[PBEsol ΔSCF on r²SCAN+rVV10 geometries] bare (-111) surface of monoclinic ZrO2, surface Zr atom (bonded to 6 O, and to N of the adsorbate; 0.9 Å below the adsorbate-free surface's top heavy atom; one of 3 alike) beside the adsorbed product of the step Hf(NMe2)4 → Hf(NMe2)3* + NMe2*, coverage 0.75 × 10¹⁴ cm⁻² (remark: its lab check passed, but had no case like this; its calibration, in a metal, may not carry over; the product may have lower forms; less sure for a transition metal in a compound): Zr 3d5/2 core-electron binding energy (CEBE) from the adsorbate-free substrate's vacuum level on a scale anchored to one measured line = 186.29 eV